Computed values

At the LDA level, Ca₂SrF₆ (I4/mmm, tetragonal) (-2% biaxial strain in the (001) plane) shows a cell volume per atom of 13 Å³/atom.
According to PBE, TaNbO5 (P1) has a harmonic mean of the directional hole effective masses of 1.993 mₑ.